{"formula": "alumina", "case": "thin film exposing the (100) face, ≈12 Å thick, Al → In substitution at the outermost Al sites", "xc": "LAK", "ionization potential [eV]": 6.82}
{"formula": "PbCdSSe", "sg": "#186", "xc": "PET-OMat-S (machine-learned potential)", "remark": "without LO-TO splitting", "highest zone-center phonon [cm-1]": 207}